Computed values

r2SCAN+rVV10 shifted to the HSE06 gap gives Ca3Bi2Te6 [R-3m, no. 166] a long-wavelength index of refraction of 3.39, an ion-clamped dielectric constant of 11.5, a refractive index n (λ = 589 nm) of 4.52, a long-wavelength refractive-index anisotropy of 0.168, a 589 nm birefringence of 0.708 and a threshold energy for direct absorption of 1 per micrometer of 1.60 eV.

r2SCAN shifted to the HSE06 gap predicts that Li4Sm3HoSe8 [R-3m, no. 166] has a long-wavelength index of refraction of 2.49, an ion-clamped dielectric constant of 6.22, a refractive index n (λ = 589 nm) of 2.69, a long-wavelength refractive-index anisotropy of 0.112, a 589 nm birefringence of 0.152 and a threshold energy for direct absorption of 1 per micrometer of 3.24 eV.

r2SCAN+U+rVV10 shifted to the HSE06 gap predicts that KCdVBr6 [C2/c, no. 15] has a long-wavelength index of refraction of 1.87, an ion-clamped dielectric constant of 3.50, a refractive index n (λ = 589 nm) of 1.94, a long-wavelength refractive-index anisotropy of 0.038, a 589 nm birefringence of 0.054 and a threshold energy for direct absorption of 1 per micrometer of 2.75 eV.

r2SCAN+U shifted to the HSE06 gap predicts that TlBa2Cr2F11 [I4/mmm] has a long-wavelength index of refraction of 1.55, an ion-clamped dielectric constant of 2.41, a refractive index n (λ = 589 nm) of 1.57, a long-wavelength refractive-index anisotropy of 0.006, a 589 nm birefringence of 0.006 and an Abbe number of 64.

r2SCAN+rVV10 shifted to the HSE06 gap predicts that K2TiP2 [Ibam, no. 72] has a long-wavelength index of refraction of 2.69, an ion-clamped dielectric constant of 7.26, a refractive index n (λ = 589 nm) of 2.44, a long-wavelength refractive-index anisotropy of 1.084, a 589 nm birefringence of 1.104 and a threshold energy for direct absorption of 1 per micrometer of 1.23 eV.

r2SCAN shifted to the HSE06 gap gives Na2N2O3·H2O [Pbcm, no. 57] a long-wavelength index of refraction of 1.63, an ion-clamped dielectric constant of 2.65, a refractive index n (λ = 589 nm) of 1.66, a long-wavelength refractive-index anisotropy of 0.404, a 589 nm birefringence of 0.468 and an Abbe number of 23.

r2SCAN shifted to the HSE06 gap predicts that KNa3MoO5 [C2/m, no. 12] has a long-wavelength index of refraction of 1.81, an ion-clamped dielectric constant of 3.29, a refractive index n (λ = 589 nm) of 1.86, a long-wavelength refractive-index anisotropy of 0.156, a 589 nm birefringence of 0.189 and an Abbe number of 22.

r2SCAN+rVV10 shifted to the HSE06 gap predicts that LiInNpCl6 [P-31c] has a long-wavelength index of refraction of 1.92, an ion-clamped dielectric constant of 3.70, a refractive index n (λ = 589 nm) of 2.19, a long-wavelength refractive-index anisotropy of 0.024, a 589 nm birefringence of 0.085 and a threshold energy for direct absorption of 1 per micrometer of 2.20 eV.

r2SCAN+rVV10 shifted to the HSE06 gap gives C14H8ClCuN5O4 [Cc, no. 9] a long-wavelength index of refraction of 1.82, an ion-clamped dielectric constant of 3.31, a refractive index n (λ = 589 nm) of 1.87, a long-wavelength refractive-index anisotropy of 0.428, a 589 nm birefringence of 0.484 and an Abbe number of 22.

r2SCAN+rVV10 shifted to the HSE06 gap gives InNpI6 [C2, no. 5] a long-wavelength index of refraction of 2.17, an ion-clamped dielectric constant of 4.73, a refractive index n (λ = 589 nm) of 2.51, a long-wavelength refractive-index anisotropy of 0.104, a 589 nm birefringence of 0.480 and a threshold energy for direct absorption of 1 per micrometer of 2.09 eV.

r2SCAN shifted to the HSE06 gap predicts that CsCu2F5 [P21/c, no. 14] has a long-wavelength index of refraction of 1.56, an ion-clamped dielectric constant of 2.43, a refractive index n (λ = 589 nm) of 1.58, a long-wavelength refractive-index anisotropy of 0.097, a 589 nm birefringence of 0.112 and an Abbe number of 37.

r2SCAN+U shifted to the HSE06 gap gives MnZr4(PO4)6 [R-3, no. 148] a long-wavelength index of refraction of 1.68, an ion-clamped dielectric constant of 2.81, a refractive index n (λ = 589 nm) of 1.70, a long-wavelength refractive-index anisotropy of 0.007, a 589 nm birefringence of 0.007 and an Abbe number of 48.

r2SCAN shifted to the HSE06 gap gives FrTcF6 [R-3m, no. 166] a long-wavelength index of refraction of 1.59, an ion-clamped dielectric constant of 2.54, a refractive index n (λ = 589 nm) of 1.71, a long-wavelength refractive-index anisotropy of 0.010, a 589 nm birefringence of 0.062 and a threshold energy for direct absorption of 1 per micrometer of 2.06 eV.

r2SCAN+rVV10 shifted to the HSE06 gap gives C5H12Cl2N4OZn [P-1, no. 2] a long-wavelength index of refraction of 1.66, an ion-clamped dielectric constant of 2.74, a refractive index n (λ = 589 nm) of 1.68, a long-wavelength refractive-index anisotropy of 0.154, a 589 nm birefringence of 0.165 and an Abbe number of 43.

r2SCAN shifted to the HSE06 gap gives SrSiP2 [I-42d, no. 122] a long-wavelength index of refraction of 2.89, an ion-clamped dielectric constant of 8.37, a refractive index n (λ = 589 nm) of 3.21, a long-wavelength refractive-index anisotropy of 0.248, a 589 nm birefringence of 0.292 and a threshold energy for direct absorption of 1 per micrometer of 2.69 eV.

r2SCAN shifted to the HSE06 gap predicts that Na(N2H4)2(BH4) [Cc] has a long-wavelength index of refraction of 1.52, an ion-clamped dielectric constant of 2.32, a refractive index n (λ = 589 nm) of 1.54, a long-wavelength refractive-index anisotropy of 0.021, a 589 nm birefringence of 0.021 and an Abbe number of 56.